Simulation summary

| Crystal | Space group | Theory | Result |
|---|---|---|---|
| intermetallic GdCd<sub>2</sub> | P6/mmm, #191 | PBEsol+SOC | density of states within about 0.4 eV of the Fermi level 1.419 states/eV per atom; largest spin moment on one atom 6.852 μB; largest orbital moment on one atom, in size 0.096 μB |
| Ru8BeSn15 | Imm2 | r2SCAN meta-GGA | density of states within about 0.4 eV of the Fermi level 0.592 states/eV per atom |